Sr3Ga4 [Immm] by DFT (r2SCAN) -> theoretical band gap 0.00 eV